Computed values

r²SCAN+rVV10 gives triclinic ordered RbSbTe1.5S0.5 in P1, triclinic a 4p-projected electron count per Rb site in the occupied bands of 6.0, an occupied Rb 4p band centre relative to the VBM of -10.85 eV, a 5s-projected electron count per Sb site in the occupied bands of 1.8, an occupied Sb 5s band centre relative to the VBM of -8.52 eV, a 5p-projected electron count per Sb site in the occupied bands of 2.7 and a 5s-projected electron count per Te site in the occupied bands of 1.8.
DFT (r2SCAN) gives trigonal C3 N3 Sb2 Ti8 in P-3m1, trigonal a 5p-projected electron count per Sb site in the occupied bands of 3.4, an EF-referenced center of mass of the occupied Sb 5p partial DOS of -4.43 eV, a 2p-projected electron count per N site in the occupied bands of 4.2 and an EF-referenced center of mass of the occupied N 2p partial DOS of -5.47 eV.
DFT (r2SCAN) predicts that Fe3Co2Ni3 in Immm has a 3d-projected electron count per Fe site in the occupied bands of 6.7, an EF-referenced center of mass of the occupied Fe 3d partial DOS of -3.07 eV, a 3d-projected electron count per Co site in the occupied bands of 7.8, an EF-referenced center of mass of the occupied Co 3d partial DOS of -2.82 eV, a 3d-projected electron count per Ni site in the occupied bands of 8.8 and an EF-referenced center of mass of the occupied Ni 3d partial DOS of -2.45 eV.
DFT (r2SCAN) gives tetragonal ordered CaZn2Sn0.5Ge1.5 in P-4m2, tetragonal a 4s-projected electron count per Ge site in the occupied bands of 1.7, an EF-referenced center of mass of the occupied Ge 4s partial DOS of -8.95 eV, a 4p-projected electron count per Ge site in the occupied bands of 4.0 and an EF-referenced center of mass of the occupied Ge 4p partial DOS of -3.23 eV.
r²SCAN+rVV10 gives C9H13N3O3 in P-1 a 2p-projected electron count per N site in the occupied bands of 3.2 and an occupied N 2p band centre relative to the VBM of -4.56 eV.
DFT (r2SCAN) predicts that hexagonal Ga1 La1 Zn1 in P63/mmc, hexagonal has a 4s-projected electron count per Ga site in the occupied bands of 1.3, an EF-referenced center of mass of the occupied Ga 4s partial DOS of -6.14 eV, a 4p-projected electron count per Ga site in the occupied bands of 2.8 and an EF-referenced center of mass of the occupied Ga 4p partial DOS of -1.60 eV.
r²SCAN+U gives NaMn2AcF8 in I-4 a 3d-projected electron count per Mn site in the occupied bands of 5.1, an occupied Mn 3d band centre relative to the VBM of -1.24 eV, a 6d-projected electron count per Ac site in the occupied bands of 0.9, an occupied Ac 6d band centre relative to the VBM of -4.05 eV, a 5f-projected electron count per Ac site in the occupied bands of 0.4 and an occupied Ac 5f band centre relative to the VBM of -3.52 eV.
DFT (r2SCAN) predicts that orthorhombic Mg4 Pt4 Sr3 in Immm, orthorhombic has a 5d-projected electron count per Pt site in the occupied bands of 9.5 and an EF-referenced center of mass of the occupied Pt 5d partial DOS of -3.00 eV.
DFT (r2SCAN) gives hexagonal Al3 Cr1 Ge2 Hf3 in P-62m, hexagonal a 5d-projected electron count per Hf site in the occupied bands of 3.1, an EF-referenced center of mass of the occupied Hf 5d partial DOS of -2.84 eV, a 3d-projected electron count per Cr site in the occupied bands of 5.3, an EF-referenced center of mass of the occupied Cr 3d partial DOS of -1.97 eV, a 3p-projected electron count per Al site in the occupied bands of 2.2 and an EF-referenced center of mass of the occupied Al 3p partial DOS of -4.18 eV.
DFT (r2SCAN) predicts that monoclinic B3 C2 La2 in P2/m, monoclinic has a 2p-projected electron count per C site in the occupied bands of 3.4 and an EF-referenced center of mass of the occupied C 2p partial DOS of -4.80 eV.
r²SCAN+U gives Mg2MnIrO6 in R3 a 3d-projected electron count per Mn site in the occupied bands of 4.9, an EF-referenced center of mass of the occupied Mn 3d partial DOS of -4.54 eV, a 5d-projected electron count per Ir site in the occupied bands of 6.5, an EF-referenced center of mass of the occupied Ir 5d partial DOS of -4.17 eV, a 2p-projected electron count per O site in the occupied bands of 5.1 and an EF-referenced center of mass of the occupied O 2p partial DOS of -4.19 eV.
DFT (r2SCAN) gives CrPd6Te2 in I4mm a 5p-projected electron count per Te site in the occupied bands of 4.0 and an EF-referenced center of mass of the occupied Te 5p partial DOS of -4.14 eV.
r²SCAN+U gives FeNbO4 in Pna21 a 3d-projected electron count per Fe site in the occupied bands of 5.6, an occupied Fe 3d band centre relative to the VBM of -5.58 eV, a 4d-projected electron count per Nb site in the occupied bands of 2.5, an occupied Nb 4d band centre relative to the VBM of -4.07 eV, a 2p-projected electron count per O site in the occupied bands of 5.0 and an occupied O 2p band centre relative to the VBM of -2.75 eV.
DFT (r2SCAN) gives tetragonal Ga1 La2 Rh4 Sb3 in P-4m2, tetragonal a 4s-projected electron count per Ga site in the occupied bands of 1.2, an EF-referenced center of mass of the occupied Ga 4s partial DOS of -6.63 eV, a 4p-projected electron count per Ga site in the occupied bands of 2.0, an EF-referenced center of mass of the occupied Ga 4p partial DOS of -2.95 eV, a 5s-projected electron count per Sb site in the occupied bands of 1.4 and an EF-referenced center of mass of the occupied Sb 5s partial DOS of -10.27 eV.
DFT (r2SCAN) predicts that Ca2NiAgN in P4/mmm has a 3d-projected electron count per Ni site in the occupied bands of 8.7, an EF-referenced center of mass of the occupied Ni 3d partial DOS of -2.22 eV, a 4d-projected electron count per Ag site in the occupied bands of 9.9, an EF-referenced center of mass of the occupied Ag 4d partial DOS of -5.35 eV, a 2p-projected electron count per N site in the occupied bands of 4.6 and an EF-referenced center of mass of the occupied N 2p partial DOS of -4.04 eV.
r²SCAN+rVV10 gives tetragonal Ge1 Nb1 Te1 in P4/nmm, tetragonal a 4s-projected electron count per Ge site in the occupied bands of 1.2, an EF-referenced center of mass of the occupied Ge 4s partial DOS of -9.55 eV, a 4p-projected electron count per Ge site in the occupied bands of 2.7, a 4d-projected electron count per Nb site in the occupied bands of 4.4, an EF-referenced center of mass of the occupied Nb 4d partial DOS of -2.81 eV and a 5s-projected electron count per Te site in the occupied bands of 1.8.